antiperovskite Ca3SnO (Pm-3m) (+0.75% biaxial strain in the (110) plane) was studied in LDA, where its theoretical VBM–CBM gap equals 0.00 eV.
Within mBJ, ZnCrF₆ (R3̄) (-1.2% uniaxial strain parallel to [0001]) is found to have a theoretical VBM–CBM gap of 3.03 eV.
Within r2SCAN+SOC, BaMg₄Sn₂Si (P4/mmm) (in the unit cell of BaMg₄Ge₂Si) is found to have a theoretical VBM–CBM gap of 0.00 eV.
Ag₂NaInBr₄ (P2/m) was studied in r2SCAN+SOC, where its theoretical VBM–CBM gap equals 1.81 eV.